DFT results

diffusion of the pair of substitutional As and a vacancy on Si sites along the coincidence interface of tetragonal WSi2(110) with Ti-terminated TiN(111), coincidence-site match of 4:9 surface cells, θ = 0.2°, TiN strain 1.2%, 0.4% by RPBE (remark: the same calculation in r2SCAN missed its lab check; an idealized interface) -> energy of the defect at the boundary minus that of the same defect in bulk WSi₂ -0.89 eV